According to HSE06 on r²SCAN+rVV10 geometries, a free-standing (001) film of 6 cation layers cut from polar orthorhombic (Pca21) Hf0.5Zr0.5O2 (polar axis c, Hf and Zr in alternate planes, 1×2 cell, with 1 × (OH⁻ added on the positive face and H⁺ added on the negative face) per 53 Å² cell) (remark: not checked against measurements; includes the effect of the field from its faces' net charge; rough, as the bare film leaves this phase) has a H2O adsorption energy per pair of charges placed on the faces, relative to the clean slab (negative if exothermic) of -0.158 eV. At the rev-vdW-DF2//r²SCAN+rVV10 level, the reaction Cl* + H* → HCl(g) (recombinative desorption) with one atom from each of two neighbouring top atoms that aren't dimerised (GeH-Cl and GeH-H) on otherwise H-covered Si(001)-2×1, with its top three layers of Ge (2.36 nm² cell) (remark: r2SCAN+rVV10 missed its lab check on barriers; a lower path may exist) shows a barrier height of 1.67 eV and an Eb,rev referenced to the adsorbed products of 1.37 eV. According to HISS, an interstitial hydrogen atom (H_i) in monoclinic HfO2 (P21/c, no. 14) (net spin 0 μB at charge +1 and 1 μB at charge 0, in a metastable form at charge 0) (remark: one charge is never the lowest (negative U); from an extrapolated curve; such values missed their lab check) has a reorganisation energy λ for q = 0, starting at the q = +1 equilibrium geometry of 0.91 eV and an electron–phonon coupling strength (Huang–Rhys factor) in charge state 0, from the geometry of charge state +1 of 23. At the RPBE//rev-vdW-DF2 level, Ru(10-11): cyclo[CH2CH2CH2CH2CH]* → cyclo[CH2CH2CH2CHCH]* + H* (remark: not checked against measurements) shows a ΔE_rxn (species adsorbed separately) of -0.60 eV. According to rev-vdW-DF2, the SiHOCH(CH2N(CH3)2)(CH3) surface species on copper (111) has a total net Bader charge summed over the adsorbate atoms of 0.19 e, a work function change upon adsorption at one adsorbate per 0.9 nm² of -1.03 eV and a highest harmonic vibrational frequency of the adsorbate of 3075 1/cm. According to transition-state theory on r²SCAN+rVV10, HfCl4 adsorbed on low-cristobalite SiO2(101) carrying 4.9 Si-H moieties per nm² (1.63 nm² cell) (remark: not checked against measurements) has a log10[k_des,mol (s⁻¹)] at 150 °C of 12.9. According to HSE06 ΔSCF, an O atom (bonded to 2 Si at 1.59 Å with an angle of 163°; 3.6 Å from the defect's centre; 3.9 Å into the amorphous SiO2 from the interface) at an O vacancy (charge 0; 2.5 Å into the amorphous SiO2 from the interface) in a stack of Si(001)–SiO2 interface model 2 (remark: atoms' shifts narrowly missed their lab check; one small model of the interface) has a XPS binding-energy shift of O 1s from the same atom's defect-free value of -0.10 eV. According to transition-state theory on r²SCAN+rVV10, (cyclopentadienyl)tris(dimethylamido)hafnium adsorbed on a full inhibitor layer of butanal (bound by butanal → C4H7O* + ½ H2; 4.0 per nm²), less one molecule per cell, on bare W(110) (1.48 nm² cell, gas at 10 Pa) (remark: not checked against measurements; with estimated vibrations) has a log10 of the equilibrium fractional coverage by the intact molecule at 250 °C, ignoring reactions of -6.0. At the DD-RSH-CAM level, fluorine at the tellurium position (F_Te) in rhombohedral GeTe shows a F–Ge nearest-neighbour bond length for charge +1 of 1.81 Å, a distance of the F atom from the lattice site, charge +1 of 0.86 Å, a F–Ge nearest-neighbour bond length for charge -1 of 1.80 Å and a distance of the F atom from the lattice site, charge -1 of 1.07 Å. According to PBEsol on rescaled r²SCAN geometries, a free-standing 0.79 nm diameter [100] nanowire of tetragonal Al3 Ti1 (I4/mmm, no. 139) (D022 structure, 12 atoms per repeat, as Al9Ti3, 300 K, current along the wire) (remark: not checked against measurements) has a conductance in the ballistic limit (Fermi energy shifted by -0.2 eV) of 3.15 G₀, a conductance in the ballistic limit (Fermi energy shifted by -0.1 eV) of 2.61 G₀, a conductance in the ballistic limit (Fermi energy shifted by +0.1 eV) of 2.21 G₀ and a conductance in the ballistic limit (Fermi energy shifted by +0.2 eV) of 2.41 G₀. According to HSE06 on r²SCAN geometries, an O atom (bonded to 3 In and 1 Zn; 3.11 Å from the defect) at an O vacancy (charge +2; the missing O was bonded to 2 In, 1 Ga and 1 Zn; nearest metals Ga at 2.0 Å, In at 2.1 Å, In at 2.5 Å, Zn at 2.6 Å and Zn at 3.2 Å) in amorphous mixed oxide of indium, gallium and zinc in the atomic proportions 4:2:3 (remark: such values missed their lab check; a learned potential made the glass) has a ¹⁷O quadrupolar coupling constant C_Q of -1.78 MHz. According to LAK on r²SCAN geometries, an O atom (bonded to 3 In and 1 Zn; 3.10 Å from the defect) at an O vacancy (charge +2; the missing O was bonded to 1 In, 1 Ga and 2 Zn; nearest metals Ga at 2.4 Å, In at 2.5 Å, Zn at 2.5 Å, Zn at 2.8 Å and Ga at 3.2 Å) in underdense amorphous InGaZnO4 of density 5.53 g/cm³ (remark: such values missed their lab check; a learned potential made the glass) has a ¹⁷O quadrupolar coupling constant C_Q of 2.03 MHz.